Computed values

Sc₂InSb in #119 by r²SCAN -> average QTAIM charge of Sc 1.36 e, average QTAIM charge of In -1.21 e, average QTAIM charge of Sb -1.52 e
Cs₃AgMg₂Cl₈ in #164 by r2SCAN+rVV10 -> average QTAIM charge of Cs 0.88 e, average QTAIM charge of Ag 0.65 e, average QTAIM charge of Mg 1.71 e, average QTAIM charge of Cl -0.84 e
YCuP in #187 by r²SCAN -> average QTAIM charge of Y 1.73 e, average QTAIM charge of Cu -0.42 e, average QTAIM charge of P -1.32 e
NbW₅ in #65 by r²SCAN -> average QTAIM charge of Nb 0.80 e, average QTAIM charge of W -0.16 e